First-principles data

r²SCAN+SOC gives CsRbAgP (space group P2₁/m) a valence-band spin splitting of 0.00 meV, a linear-in-k valence-band spin-splitting parameter of 0.00 eV Å, a conduction band spin-splitting energy of 0.00 meV and a spin-splitting coefficient α_CB of 0.00 eV Å.
r²SCAN+U+rVV10 gives CsKMoBr₆ (space group P312) a Cs-site V_zz of -0.36 ×10²¹ V/m², a η of the EFG at Cs of 0.00, an absolute value of the nuclear quadrupole coupling constant of cesium of 0.030 MHz, a highest Cs NQR frequency of 0.006 MHz, a K-site V_zz of 1.19 ×10²¹ V/m² and a η of the EFG at K of 0.00.
r²SCAN+rVV10 gives La₆Si₂Te₃Se (space group C2/m) a La 5d contribution to N(E_F) in states per eV per La atom of 0.59, a La 4f contribution to N(E_F) in states per eV per La atom of 0.076, a Si 3p contribution to N(E_F) in states per eV per Si atom of 0.12, a Te 5s contribution to N(E_F) in states per eV per Te atom of 0.002, a Te 5p contribution to N(E_F) in states per eV per Te atom of 0.066 and a Se 4p contribution to N(E_F) in states per eV per Se atom of 0.041.
r²SCAN+rVV10 gives Rb3Ce3ThSe8 (space group R-3m) a 4p orbital population per Rb atom (occupied states) of 6.0, an occupied Rb 4p band centre relative to the VBM of -11.61 eV, a 5d orbital population per Ce atom (occupied states) of 1.7, a 4f orbital population per Ce atom (occupied states) of 1.2, an occupied Ce 4f band centre relative to the VBM of -0.24 eV and a 6d orbital population per Th atom (occupied states) of 2.3.
r²SCAN+U predicts that MgMnGe₂O₆ (space group P2₁/c) has an electron effective mass m_e* along the c direction of 0.36 m₀, an electron effective mass m* parallel to the reciprocal axis a* of 0.40 m₀ and an electron effective mass m_e* along the b direction of 0.41 m₀.
r2SCAN predicts that LaCu₂GeSi (space group I4mm) has a bare conduction-electron plasma energy E_p of 5.02 eV, a minimum unscreened plasma energy over polarizations of 4.94 eV, an energy of the lowest plasmon mode of 14.83 eV, a solar absorptance α_s (opaque) of 47 %, a daylight transmittance of a 10 nm film of 28 % and a bandwidth of hyperbolic dispersion of 0.00 eV.
r²SCAN shifted to the HSE06 gap predicts that Ba₅Pt₂O₉ (space group P321) has a refractive index in the long-wavelength limit of 2.12, a high-frequency relative permittivity of 4.51, an optical constant n at 589 nm of 2.19, a birefringence in the long-wavelength limit of 0.090, a Δn(589 nm) of 0.105 and an Abbe value of 24.
r2SCAN gives CaCuAlGe2 (space group I-4m2) a calculated electronic band gap of 0.00 eV.